Calculated properties

reaction Ru(dmpd)* → Ru(CH3C(CH2)CHC(CH2)CH2)* + H* on Ru(10-15), dmpd: 2,4-dimethylpentadienyl | RPBE//rev-vdW-DF2 | forward barrier Ea,fwd, referenced to the adsorbed reactant: 0.79 eV
low-density non-crystalline InGaZnO4 (mass density 5.53 g/cm³), O atom (bonded to 2 In and 2 Zn; 3.26 Å from the defect) at an O vacancy (charge 0; the missing O was bonded to 2 In and 2 Ga; nearest metals Ga at 1.7 Å, In at 1.8 Å, In at 2.4 Å, Ga at 2.5 Å and In at 3.3 Å) | r²SCAN (remark: such values missed their lab check; a learned potential made the glass) | ¹⁷O C_Q: 2.86 MHz | asymmetry ηQ of the quadrupole coupling tensor: 0.64
an isolated pair of neutral Be and N atoms, lowest electronic state found, relative to the separate atoms | scalar-relativistic LDA (remark: not checked against measurements) | interaction energy at a separation of 1.2 Å: -1.207 eV | interaction energy at a separation of 1.3 Å: -2.044 eV
a-InGaZnO (In:Ga:Zn = 1:1:4), Ga atom (bonded to 4 O at 1.82 to 1.89 Å), defect-free, quenched sample 2 | r²SCAN (remark: such values missed their lab check; a learned potential made the glass) | ⁷¹Ga QCC (C_Q): 11.7 MHz | asymmetry ηQ of the quadrupole coupling tensor: 0.39
amorphous TiO2 surface bearing 4.1 OH groups per nm², inhibitor layer of butanethiol (bound by BuSH + OH* → C4H9S* + H2O), 1.46 nm² cell | rev-vdW-DF2//r2SCAN+rVV10 (remark: r2SCAN+rVV10 missed its lab check on layers' densities and losses; one patch of a glass that a learned potential made; the full layer is unfavourable at 200 °C and 100 Pa) | full-layer coverage, until sites run out or further molecules gain over 0.6 eV less than the first: 3.4 molecules per nm²
Mo_Rh at the Σ5 (310)[001] STGB of CsCl-type RhAl, substituting for Rh 2.1 Å from the boundary plane, one solute atom per 0.84 nm² | r²SCAN (remark: not checked against measurements) | segregation energy from substitutional solution in the RhAl bulk (negative when the solute is bound): 0.31 eV
wurtzite GaN with 16.7% Mg and 8.33% Ta on the cation sublattice, stress-free, one quasi-random Ga36Mg8Ta4N48 cell | DFT-LDA (remark: not checked against measurements) | static dielectric constant in the c-plane, strain-clamped: 10.35 | static dielectric tensor component ε33 at fixed strain: 11.64
wurtzite gallium(III) nitride [P63mc], chromium substituting for gallium, charge +1, 2 unpaired electrons, no free-carrier scattering, 1e20 defects/cm³, 300 K, relaxation-time approximation | HSE06 (partly with r2SCAN force constants) + T-matrix and Boltzmann transport (remark: the same calculation in r2SCAN missed its lab check on dopants that give free carriers; the defect's scattering is probably a little low; leaves out scattering by the defect's spin or reorientation; the change in the bonds probably reaches beyond the atoms calculated; from a small supercell, whose images affect the defect strongly) | phonon frequency at 50% cumulative lattice thermal conductivity: 2.7 THz | phonon mean free path at 50% cumulative thermal conductivity: 610 nm
hydroxylated α-cristobalite SiO2(101) with 4.9 single silanols per nm², reaction O-H* + BBr3 → O-BBr2* + HBr (first ligand exchange), 1.63 nm² cell | rev-vdW-DF2//r2SCAN+rVV10 (remark: not checked against measurements) | energy of adsorption before reaction, with negative values for bound states: -0.68 eV | energy change on going from the separated reactants to the separated products: -0.66 eV | energy of the separated products relative to the separated reactants, at the best site found: -0.74 eV | energy of reaction from isolated reactants to adsorbed products, before any product desorbs: -1.04 eV | energy of desorption of the gaseous product: 0.38 eV
adsorbate-free Rh (111) facet, intact adsorbed ZrCp(NMe2)3, coverage 1.01 per nm² | r2SCAN on r2SCAN+rVV10 geometries | surface work function in the presence of the adsorbate: 3.27 eV
gaseous NbO(NH2)3, name: triamidooxoniobium | CCSD(T)//ωB97X-D3(BJ) (remark: not checked against measurements) | anion vertical electron detachment energy (VEDE): 0.98 eV
bare Cu(111), reaction Ru(tmm)(CO)3 → Ru(tmm)(CO)2* + CO* (Ru(tmm)(CO)3 = tricarbonyl(trimethylenemethane)ruthenium) at a full inhibitor layer of 2,2,6,6-tetramethyl-3,5-heptanedione (enol) (bound by Hthd → C11H19O2* + ½ H2; 1.3 per nm²), 1.48 nm² cell | r2SCAN+rVV10 (remark: not checked against measurements; the inhibitors move aside, over an unknown barrier) | reaction energy before product desorption, relative to the separated reactants: -0.84 eV
gaseous Te(NMe2)(OH), name: (dimethylamido)(hydroxo)tellurium | ωB97M-V without VV10//ωB97X-D3(BJ) | electric dipole moment: 1.67 D
MoOBr* on Si-terminated Mo3Si(110) | rev-vdW-DF2 | ΔE_ZPE upon adsorption: 0.04 eV | adsorbate net charge from Bader charge analysis: -0.99 e | adsorption-induced work function shift Δφ for a surface area of 1.35 nm² per adsorbate: 0.33 eV | highest harmonic vibrational frequency of the adsorbate: 520 cm^-1
the gas-phase dissociative electron attachment e⁻ + Zn(OH)(iPr-amd) → Zn(OH) + iPr-amd⁻, iPr-amd: N,N'-diisopropylacetamidinato | r2SCAN-D4//ωB97X-D3(BJ) (remark: not checked against measurements) | minimum energy thermochemically required for the reaction at 0 K: 1.74 eV
CH3I* on the Ni-terminated δ-Ni2Si(100) surface (axes b < a < c) | r2SCAN+rVV10//rev-vdW-DF2 (remark: the same calculation in rev-vdW-DF2 missed its lab check) | Ead (negative = bound): -1.31 eV | ΔEf (vs. CH4(g), HI(g), H2(g)): -0.57 eV